bare W(110), reaction Hf(NEtMe)4 → Hf(NEtMe)3* + NEtMe* (Hf(NEtMe)4 = tetrakis(ethylmethylamido)hafnium) at a full inhibitor layer of butanal (bound by butanal → C4H7O* + ½ H2; 4.0 per nm²), less one molecule per cell,, 1.48 nm² cell, gas at 10 Pa by transition-state theory on rev-vdW-DF2//r2SCAN+rVV10 (remark: not checked against measurements; from a constrained structure, not a true saddle; with estimated vibrations) -> log10 of the rate constant from the adsorbed state in s⁻¹ at 250 °C -25.2
O interstitial in amorphous In-Ga-Zn-O (In:Ga:Zn = 2:1:1), site hosting a peroxide (O₂²⁻) unit at defect charge 0, one O lying 2.12 and 2.22 Å from two In atoms, the other 2.01 Å from Zn and 2.16 Å from In by HISS (remark: a learned potential made the glass; not checked against measurements, and a related check on crystals missed; a single hole may be bound too weakly; one site in one model) -> effective correlation energy U_eff -1.47 eV
ZnO (space group P63mc) doped with 2.6×10²¹ cm⁻³ Ti (6.25% of the Zn sublattice), periodically doped with neutral impurities, r2SCAN cell parameters from before doping, excluding SOC by TASK on r2SCAN geometries (remark: the same calculation in HSE06 missed its lab check; dopant states pin the Fermi level, so the carrier count is an estimate) -> rigid-band blue shift of the absorption edge of the undoped host at the same electron density 1.728 eV, optical effective mass m*_opt from rigidly filling the undoped host's conduction band with as many electrons 0.527 m0, unscreened plasma energy of the undoped host in the rigid-band approximation at the same electron concentration 2.34 eV
gaseous SiOCl2⁺, doublet, cation of: dichlorooxosilicon by ωB97X-D3(BJ) -> Si partial atomic charge (Hirshfeld) 0.72 e, O partial atomic charge (Hirshfeld) -0.04 e, Hirshfeld net atomic charge on each chlorine 0.16 e, net Hirshfeld spin population at the Si site 0.05, net Hirshfeld spin population at the O site 0.89, spin population (Hirshfeld) of each chlorine atom 0.03
interstitial O in amorphous In-Ga oxide (In:Ga = 1:1), at a site where it rests at charge 0 as a peroxide ion, with O bonded to Ga at 1.92 Å, Ga at 2.08 Å, In at 2.56 Å, and O bonded to Ga at 2.07 Å, In at 2.12 Å by HSE06 (remark: a learned potential made the glass; not checked against measurements, and a related check on crystals missed; a single hole may be bound too weakly; one site in one model) -> effective correlation energy U_eff -0.32 eV
B1 MgO, carbon incorporated on the oxygen sublattice, lowest formation energy configuration for each q by r2SCAN (remark: the supercell may bias an open shell's anisotropy; not checked against measurements) -> minimum principal component of the elastic dipole tensor for q = 0 (positive = expansive) 4.7 eV, median of the three elastic dipole tensor eigenvalues for the defect with charge 0 (positive when the crystal tends to expand) 4.7 eV, P1 in the 0 charge state (elastic dipole principal values ordered P1 ≥ P2 ≥ P3, positive for dilatation of the crystal) 11.9 eV
CCHCHCCCHC* on Ir(211) by RPBE//rev-vdW-DF2 (remark: the same calculation in rev-vdW-DF2 missed its lab check) -> energy of formation from CH4(g) and H2(g) 9.61 eV
Al3YN4 (Cm), titanium incorporated on the aluminum sublattice, chemically ordered alloy, 2a site, 4 N neighbors, mean bond length 1.95 Å by HSE06 -> nearest-neighbour Ti–N distance, charge state +1 1.84 Å, displacement of Ti from the lattice site in charge state +1 0.09 Å, nearest-neighbour Ti–N distance, charge state 0 1.97 Å, displacement of Ti from the lattice site in charge state 0 0.11 Å